DFT results

When LiCo2 [Fd-3m] is calculated with r2SCAN meta-GGA, the formation energy from the elements is 0.20 eV/atom.
In the lab, PbO2 (P42/mnm) shows a formation enthalpy of -277.4 kJ/mol, or -0.9584 eV/atom (tetragonal, 298 K). When β-PbO$_2$ [P4$_2$/mnm] is calculated with HSE06 hybrid DFT, the formation energy from the elements is -0.75 eV/atom.
We ran r2SCAN meta-GGA on Sr$_2$Cu$_3$Zn$_8$Al$_6$ intermetallic [R-3m] and found that its 300 K resistivity of 8-nm-wide square nanowires calculated with the r²SCAN functional is 41.4 μΩ·cm.
When Ba$_{10}$Ge$_7$O$_3$ [P-6m2] is calculated with r2SCAN meta-GGA, the formation energy from the elements is -1.29 eV/atom.